Computed values

Q: What does r2SCAN+rVV10 give for the reaction pyrrole → NC4H4* + H* (by N-H scission) on clean (111) surface of copper (0.88 nm² periodic slab model) (remark: this method missed its lab check on barriers)?
A: The reaction barrier from the adsorbed state is 1.14 eV and the ΔETS (vs. separated reactants) is 0.24 eV.

Task: estimate the HSE06-D3(BJ)//r2SCAN+rVV10 with a ωB97M-V cluster correction result for the etch step (*O)2SiF2 + HCl(g) → (*O)SiClF2 + *OH (HCl breaking the Si-O back bond; once the site has reacted with 1 HF) on SiO2 (amorphous, free surface OH: 1.4 nm⁻²) (at the Si atom initially bonded to two F (1.58, 1.58 Å) and two O (1.59, 1.60 Å), 1.60 Å bond cleaved, 1.45 nm² surface cell) (remark: r2SCAN+rVV10 missed its lab check on barriers; one patch of a glass that a learned potential made; one site of one small amorphous model; the surface is metastable, as it has a lower form).
Answer: activation energy Ea with respect to the adsorbed reactant state 1.29 eV, transition state energy ETS referenced to the free reactants 0.95 eV, reverse barrier 0.76 eV and largest energy rise from any state to a later one on the reaction profile (overall barrier) 1.29 eV